Formula & Case & Functional & Remark & Shortest pseudocubic lattice parameter [Å] & Intermediate pseudo-cubic cell parameter [Å] & Longest edge of the pseudocubic cell [Å] \\
\hline
monoclinic (P21/c) Hf0.5Zr0.5O2 & clamped to the polar phase's (001) plane at -2% biaxial strain, in its own lowest orientation, one quasi-random Hf16Zr16O64 cell & DFT-PBEsol & not checked against measurements & 4.934 & 5.137 & 5.357 \\
(La, Mo)-codoped t-HfO₂ (P42/nmc) with dopants on 12.5% and 6.25% of cation sites, respectively & cell and ions relaxed to zero stress, single Hf₂₆La₄Mo₂O₆₄ SQS cell & DFT-PBEsol & not checked against measurements; the tetragonal cell is distorted, and is tetragonal only on average & 5.127 & 5.133 & 5.294 \\
tetragonal (P42/nmc) HfO2 with Mg on 3.12% of the cation sites and compensating vacancies on 1.56% of the O sites & clamped to the polar phase's (111) plane at -2% biaxial strain, in its own lowest orientation, one quasi-random Hf31MgO63 cell & DFT-PBEsol & not checked against measurements; the tetragonal cell is distorted, and is tetragonal only on average & 5.052 & 5.055 & 5.149 \\
monoclinic HfO₂ (P21/c) alloyed with Al and Nb at 6.25% and 6.25% of the metal sites, respectively & cell and ions relaxed to zero stress, single Hf₂₈Al₂Nb₂O₆₄ SQS cell & DFT (LDA) & not checked against measurements & 5.022 & 5.092 & 5.213 \\
monoclinic ZrO₂ (P21/c) alloyed with Y and Ta at 12.5% and 12.5% of the metal sites, respectively & cell and ions relaxed to zero stress, single Zr₂₄Y₄Ta₄O₆₄ SQS cell & DFT-HSE06 & not checked against measurements & 5.161 & 5.209 & 5.337 \\
t-phase HfO₂ (space group P42/nmc) with 6.25 cation% Ce & Hf₃₀Ce₂O₆₄ SQS supercell, one configuration, matched to the polar phase's (111) plane at -2% biaxial strain, own lowest-energy orientation & r²SCAN+rVV10 & not checked against measurements; the tetragonal cell is distorted, and is tetragonal only on average & 5.122 & 5.129 & 5.276 \\
tetragonal (P42/nmc) HfO2 with uncompensated vacancies on 1.56% of the O sites & clamped to the polar phase's (111) plane at +2% biaxial strain, in its own lowest orientation, Hf32O63 cell & DFT-r2SCAN & not checked against measurements; the tetragonal cell is distorted, and is tetragonal only on average & 5.086 & 5.088 & 5.222 \\
P21/c-phase Hf₀.₅Zr₀.₅O₂ with 6.25% of cation sites La, 6.25% of cation sites Y and 3.12% of O sites vacant to compensate charge & cell and ions relaxed to zero stress, single Hf₁₄Zr₁₄La₂Y₂O₆₂ SQS cell & DFT-r2SCAN & not checked against measurements & 5.176 & 5.246 & 5.336 \\
monoclinic Hf₀.₇₅Zr₀.₂₅O₂, space group P21/c & cell and ions relaxed to zero stress, single Hf₂₄Zr₈O₆₄ SQS cell & DFT-HSE06 & - & 5.133 & 5.180 & 5.307 \\
antipolar orthorhombic (Pbca) HfO2 with Al on 3.12% of the cation sites, Sc on 3.12% of the cation sites and compensating vacancies on 1.56% of the O sites & stress-free, one quasi-random Hf30AlScO63 cell & r²SCAN+rVV10 & not checked against measurements & 4.988 & 5.030 & 5.206 \\
t-HfO₂:Er (P42/nmc) with 6.25% Er on the cation sublattice and 1.56% charge-compensating V_O on the O sublattice & Hf₃₀Er₂O₆₃ SQS supercell, one configuration, matched to the polar phase's (001) plane at 0% biaxial strain, own lowest-energy orientation & DFT (LDA) & not checked against measurements; the tetragonal cell is distorted, and is tetragonal only on average & 4.991 & 5.030 & 5.193 \\
tetragonal (P42/nmc) ZrO2 with Sc on 6.25% of the cation sites and compensating vacancies on 1.56% of the O sites & clamped to the polar phase's (111) plane at -3% biaxial strain, in its own lowest orientation, one quasi-random Zr30Sc2O63 cell & DFT-PBEsol & not checked against measurements; the tetragonal cell is distorted, and is tetragonal only on average & 5.106 & 5.113 & 5.246 \\
tetragonal (P42/nmc) HfO2 with Al on 12.5% of the cation sites and compensating vacancies on 3.12% of the O sites & clamped to the polar phase's (001) plane at 0% biaxial strain, in its own lowest orientation, one quasi-random Hf28Al4O62 cell & DFT (LDA) & not checked against measurements; the tetragonal cell is distorted, and is tetragonal only on average & 4.937 & 4.982 & 5.182 \\
Mn-doped monoclinic Hf₀.₅Zr₀.₅O₂ (P21/c) with Mn on 3.12% of cation sites and charge-compensating vacancies on 1.56% of O sites & cell and ions relaxed to zero stress, single Zr₁₆Hf₁₅MnO₆₃ SQS cell & r²SCAN+rVV10 & not checked against measurements & 5.116 & 5.201 & 5.282 \\
tetragonal (P42/nmc) Hf0.5Zr0.5O2 with W on 12.5% of the cation sites and compensating vacancies on 6.25% of the cation sites & stress-free, one quasi-random Zr14Hf12W4O64 cell & DFT-HSE06 & not checked against measurements; the tetragonal cell is distorted, and is tetragonal only on average & 5.081 & 5.140 & 5.144 \\
Ba-doped polar orthorhombic ZrO₂ (Pca2₁) with Ba on 3.12% of cation sites and charge-compensating vacancies on 1.56% of O sites & Zr₃₁BaO₆₃ SQS supercell, one configuration, matched to the polar phase's (111) plane at +3% biaxial strain, own lowest-energy orientation & DFT-r2SCAN & not checked against measurements & 5.141 & 5.170 & 5.381 \\
antipolar Pbca ZrO₂ co-doped with 12.5% Gd and 6.25% Ti on the cation sublattice and charge-compensated by 3.12% vacancies on the O sublattice & cell and ions relaxed to zero stress, single Zr₂₆Gd₄Ti₂O₆₂ SQS cell & DFT-PBEsol & not checked against measurements & 5.067 & 5.124 & 5.258 \\
P21/c-phase Hf₀.₅Zr₀.₅O₂ with 3.12% of cation sites La, 3.12% of cation sites Ga and 1.56% of O sites vacant to compensate charge & cell and ions relaxed to zero stress, single Hf₁₅Zr₁₅LaGaO₆₃ SQS cell & DFT-PBEsol & not checked against measurements & 5.120 & 5.187 & 5.301 \\
P21/c-phase HfO₂ with 6.25% of cation sites La, 3.12% of cation sites Ce and 1.56% of O sites vacant to compensate charge & cell and ions relaxed to zero stress, single Hf₂₉La₂CeO₆₃ SQS cell & DFT-r2SCAN & not checked against measurements & 5.154 & 5.230 & 5.313 \\
non-polar orthorhombic (Pbcn) HfO₂ with Sn on 6.25% of the cation sites and uncompensated vacancies on 1.56% of the O sites & cell and ions relaxed to zero stress, single Hf₃₀Sn₂O₆₃ SQS cell & r²SCAN+rVV10 & not checked against measurements & 4.901 & 5.199 & 5.701 \\
Zn-doped monoclinic Hf₀.₅Zr₀.₅O₂ (P21/c) with Zn on 6.25% of cation sites and charge-compensating vacancies on 3.12% of O sites & cell and ions relaxed to zero stress, single Hf₁₅Zr₁₅Zn₂O₆₂ SQS cell & DFT-r2SCAN & not checked against measurements & 5.142 & 5.186 & 5.309 \\
(In, Ta)-codoped t-ZrO₂ (P42/nmc) with dopants on 6.25% and 6.25% of cation sites, respectively & cell and ions relaxed to zero stress, single Zr₂₈In₂Ta₂O₆₄ SQS cell & DFT-HSE06 & not checked against measurements & 5.074 & 5.076 & 5.226 \\
orthorhombic antipolar HfO₂ (space group No. 61, Pbca) containing lanthanum on 6.25% and niobium on 6.25% of its cation sites & cell and ions relaxed to zero stress, single Hf₂₈La₂Nb₂O₆₄ SQS cell & DFT-r2SCAN & not checked against measurements & 5.046 & 5.099 & 5.250 \\
antipolar orthorhombic (Pbca) HfO2 with La on 6.25% of the cation sites, Al on 6.25% of the cation sites and compensating vacancies on 3.12% of the O sites & stress-free, one quasi-random Hf28La2Al2O62 cell & r²SCAN+rVV10 & not checked against measurements & 5.027 & 5.096 & 5.187 \\